Computed values

optB86b-vdW on r2SCAN geometries gives Bi impurity in scandium trialuminide (Pm3̄m) (chemical-potential range limited by precipitation of the pure elements or by vacancies forming spontaneously, without other compounds as competing phases) (remark: the same calculation in r2SCAN missed its lab check) an equilibrium E_a for Al-vacancy-assisted diffusion from the ground-state site, Al-rich of 1.98 eV and an activation energy for Al-vacancy-mediated diffusion at equilibrium under Sc-rich conditions, referenced to the most stable site of 1.34 eV.